Computed values

Compound & Space group & Case & Theory & Ionization energy [eV] \\
\hline
BaAgBiS3 & P21/m & (001) surface, 8.8 Å film & optB88-vdW & 5.45 \\
GeS2 & Fdd2 & (010) surface, 20.7 Å film & HISS & 7.42 \\